zinc-blende SiGe (F-43m), interstitial Fe, an ordered alloy, charge 0, spin 1, about Td symmetry, nucleus: Si with 4 Ge at 2.40 Å, 8.2 Å from the atom with the most spin, mean of 24 alike; HSE06 hybrid DFT; local spin population from Voronoi analysis -0.001 electrons
amorphous In-Ga-O with In:Ga = 1:1, O atom (bonded to 1 In and 2 Ga; 3.26 Å from the defect) at interstitial H (charge +1; as a hydroxyl; nearest metals Ga at 2.4 Å, In at 2.6 Å, Ga at 2.9 Å, In at 3.0 Å and In at 3.2 Å); LAK on r2SCAN geometries (remark: such values missed their lab check; a learned potential made the glass); C_Q(¹⁷O) 3.53 MHz